First-principles data

DFT-r2SCAN gives AlCr5S8 (space group F-43m, cubic) (evaluated at temperature T = 600 K) a median mean free path (MFP) of heat-conducting phonons of 75 nm, a median heat-carrier speed of 3.3 km s⁻¹ and a τ_median of heat-conducting phonons of 17 ps. r2SCAN+rVV10 gives WMo3Te4S4 (space group P-6m2, hexagonal) (evaluated at temperature T = 600 K) a median mean free path (MFP) of heat-conducting phonons of 81 nm, a median heat-carrier speed of 2.7 km s⁻¹ and a τ_median of heat-conducting phonons of 20 ps. DFT-r2SCAN gives Al2Si2O7 (space group C2/c, monoclinic) (evaluated at temperature T = 300 K) a median mean free path (MFP) of heat-conducting phonons of 140 nm, a median heat-carrier speed of 4.7 km s⁻¹ and a τ_median of heat-conducting phonons of 26 ps. DFT-r2SCAN gives Ca3MnN3 (space group Cmcm, orthorhombic) (evaluated at temperature T = 300 K) a median mean free path (MFP) of heat-conducting phonons of 26 nm, a median heat-carrier speed of 3.6 km s⁻¹ and a τ_median of heat-conducting phonons of 6.3 ps.